First-principles data

[DFT-HSE06] 2H-aluminium nitride, palladium substituting for aluminum (Pd_Al), charge -1, spin 1, about Cs symmetry, nucleus: Al with 4 N at 1.89 to 1.91 Å, 4.94 Å from the atom with the most spin (remark: the isotropic part lacks core polarization): a_iso(²⁷Al) = 5.17 MHz, ²⁷Al dipolar hyperfine coupling b (A_∥ = a_iso + 2b) = 0.67 MHz
[PBEsol on HSE06 geometries] alpha-aluminum(III) oxide, nitrogen substituting for oxygen next to copper at an interstitial site (N_O–Cu_i), charge +3, spin 3/2, about C1 symmetry, nucleus: Al with 5 O at 1.78 to 2.03 Å, 1 N at 1.99 Å and 1 Cu at 2.28 Å, 1.99 Å from the atom with the most spin (remark: the isotropic part lacks core polarization): a_iso(²⁷Al) = -7.87 MHz, ²⁷Al dipolar hyperfine coupling b (A_∥ = a_iso + 2b) = 0.92 MHz